First-principles data

* second intermediate in In–Sb bond cleavage of InCl2(H2O)-SbH2 (InSb cluster model) by HBr in water, 3 further explicit waters, etchant at 1 mol/L, its parts already together, a path on which the metal first binds the new group; at this point: with the bond whole and a new group other than water on the metal: B3LYP-D4/C-PCM r(In–Sb_leaving) 3.040 Å, indium–bromine distance in the new bond 2.638 Å, angle between the newly formed bond and the leaving-group bond 90 deg
* free-standing (101) slab of polar orthorhombic (Pca21) Hf0.5Zr0.5O2 with 3 cation layers, polar axis c, Hf and Zr in alternate planes, bare, faces named by its polarization as cut: r2SCAN+rVV10 (remark: not checked against measurements; the film left that phase as it relaxed, and what it became depends on the search) average nearest-neighbour bond length in cation plane 1 starting from the polarisation's positive face 2.054 Å, average nearest-neighbour bond length in cation plane 2 starting from the polarisation's positive face 2.090 Å, average nearest-neighbour bond length in cation plane 3 starting from the polarisation's positive face 2.058 Å
* Al(CH3)2I/Mo(321): detailed balance with unit sticking on rev-vdW-DF2 (remark: this method missed its lab check on binding energies; some starts fell apart, so it may be short-lived) log10(k_des/s⁻¹) at 200 °C -14.2, log10(k_des/s⁻¹) at 300 °C -8.5, log10(k_des/s⁻¹) at 400 °C -4.5
* clean Cu(111) vs. amorphous HfO2 with 6.7 OH/nm², initial uptake of HfI4 after the inhibitor (dimethylamino)trimethylsilane (100 Pa; a full layer wherever it stays), precursor at 10 Pa: transition-state theory on optB88-vdW//r2SCAN+rVV10 (no better than guessing on published processes) (remark: r2SCAN+rVV10 missed its lab check on sticking probabilities; first steps on ideal surfaces, not a film's selectivity; one patch of a glass that a learned potential made; this approach missed its lab check on selectivity; uptake on Cu(111) may be too high; uptake on HfO2 is rough) log10[uptake rate on Cu(111) / uptake rate on HfO2] at 150 °C 5.2, log10[uptake rate on Cu(111) / uptake rate on HfO2] at 250 °C 5.3